First-principles data

DD-RSH-CAM gives Mg on Te's site in MgTe2O5 (Pbcn) a (2-/-) level relative to the valence band maximum of 1.69 eV and a (2-/-) level's depth below the conduction band minimum of 2.56 eV. DD-RSH-CAM predicts that a Se-site vacancy (VSe) in Ba2OSe (Pmn21, No. 31) (remark: further charges may be stable) has a (+/2+) level relative to the valence band maximum of 2.07 eV, a (+/2+) level's depth below the conduction band minimum of 1.56 eV, a (0/+) level relative to the valence band maximum of 3.05 eV and a donor ionization energy (0/+) of 0.58 eV. HSE06 gives F on Te's site in BiSb3Te6 (R-3m) (site 18h at 0.16 0.84 0.12) (remark: further charges may be stable) a (-/+) level relative to the valence band maximum of 0.36 eV and a (-/+) level's depth below the conduction band minimum of 0.16 eV. HSE06 gives an O-site vacancy (VO) in Y3ScO6 (Cmc21, No. 36) (Wyckoff site 8b, x = 0.16, y = 0.01, z = 0.27) a (+/2+) level relative to the valence band maximum of 3.55 eV, a (+/2+) level's depth below the conduction band minimum of 1.85 eV, a (0/+) level relative to the valence band maximum of 4.26 eV, a donor ionization energy (0/+) of 1.13 eV, an acceptor ionization energy (-/0) of 4.97 eV and a (-/0) level's depth below the conduction band minimum of 0.43 eV. r2SCAN gives the complex formed by a P-for-Si substitution and an O-site vacancy (PSi–VO) in α-quartz silicon dioxide (P3221, No. 154) (remark: the host may rearrange around P_Si–v_O(+2)) a (+/2+) level relative to the valence band maximum of 0.45 eV. HSE06 gives interstitial Al in anatase TiO2 (I41/amd) (remark: further charges may be stable) a (2+/3+) level relative to the valence band maximum of 3.64 eV, a (2+/3+) level's depth below the conduction band minimum of 0.04 eV, a (+/2+) level relative to the valence band maximum of 3.66 eV, a (+/2+) level's depth below the conduction band minimum of 0.02 eV, a (0/+) level relative to the valence band maximum of 3.68 eV and a donor ionization energy (0/+) of 0.00 eV. HSE06 gives interstitial F in KLiYF5 (P21/c) a (0/+) level relative to the valence band maximum of 0.51 eV, a donor ionization energy (0/+) of 9.05 eV, an acceptor ionization energy (-/0) of 2.20 eV and a (-/0) level's depth below the conduction band minimum of 7.36 eV. r2SCAN gives the complex formed by an Y-for-Ge substitution and an O-site vacancy (YGe–VO) in α-quartz germanium oxide (P3121, No. 152) (remark: the host may rearrange around Y_Ge–v_O(-1)) a (-/+) level relative to the valence band maximum of 2.74 eV. r2SCAN with HSE06 band edges gives a C-for-O substitution (CO) in barium trimolybdate (BaMo3O10) (P21/c, No. 14) (4e Wyckoff site, (x, y, z) = (0.37, 0.12, 0.11)) a (3+/4+) level relative to the valence band maximum of 2.88 eV and a (3+/4+) level's depth below the conduction band minimum of 0.88 eV. HSE06 predicts that a N-for-O substitution (NO) in CaAlTaO5 (C2/c, No. 15) (4e Wyckoff site, (x, y, z) = (0, 0.07, 0.25)) (remark: further charges may be stable) has a (2+/3+) level relative to the valence band maximum of 1.59 eV, a (2+/3+) level's depth below the conduction band minimum of 3.96 eV, a (+/2+) level relative to the valence band maximum of 1.82 eV, a (+/2+) level's depth below the conduction band minimum of 3.73 eV, a (0/+) level relative to the valence band maximum of 1.97 eV and a donor ionization energy (0/+) of 3.57 eV. r2SCAN with HSE06 band edges gives a H interstitial defect (H_i) in RbSmO2 (R-3m, No. 166) (remark: 4f levels left out) a (-/+) level relative to the valence band maximum of 3.53 eV and a (-/+) level's depth below the conduction band minimum of 1.40 eV. r2SCAN+rVV10 with HSE06 band edges predicts that a Se-site vacancy (VSe) in Mg2Cd2Te3Se (C2, No. 5) has a (0/2+) level relative to the valence band maximum of 0.98 eV, a (0/2+) level's depth below the conduction band minimum of 1.34 eV, an acceptor ionization energy (-/0) of 2.28 eV and a (-/0) level's depth below the conduction band minimum of 0.04 eV. HSE06 gives an O-for-N substitution (ON) in In3AlN4 (Cm, No. 8) (position 2a, x/a = 0.43, y/b = 0, z/c = 0.1) a (0/+) level relative to the valence band maximum of 1.40 eV and a donor ionization energy (0/+) of 0.01 eV. DD-RSH-CAM predicts that Ag on Ga's site in Ag2GaBO4 (I-4) (remark: further charges may be stable) has an acceptor ionization energy (-/0) of 1.84 eV, a (-/0) level's depth below the conduction band minimum of 1.37 eV, a (2-/-) level relative to the valence band maximum of 2.69 eV and a (2-/-) level's depth below the conduction band minimum of 0.52 eV. HSE06 gives a Si interstitial (Si_i) in 6H-silicon carbide (P63mc, No. 186) (remark: further charges may be stable) a (2+/4+) level relative to the valence band maximum of 1.23 eV and a (2+/4+) level's depth below the conduction band minimum of 1.69 eV. HSE06 gives interstitial Ga in Bi25GaO39 (P1) a (+/3+) level relative to the valence band maximum of 2.16 eV and a (+/3+) level's depth below the conduction band minimum of 1.26 eV.